DFT results

Compound	Space group	Case	Method	Remark	dE_m/dε for in-plane biaxial strain, (001) plane (ε > 0 in tension) [meV/%]	dE_m/dε (uniaxial stress ∥ [100], tensile ε > 0) [meV/%]
monoclinic zirconia	-	interstitial vanadium diffusion, path: the lowest for long-range travel along one line, charge +2	r²SCAN	a rival form or path lies close; the supercell may bias an open shell's anisotropy; not checked against measurements	-97	-102
rutile germanium dioxide	P4_2/mnm	interstitial silver (Ag_{i}) diffusion, path: the lowest for long-range travel along one line, charge +2	r²SCAN	the supercell may bias an open shell's anisotropy; not checked against measurements	-7	-2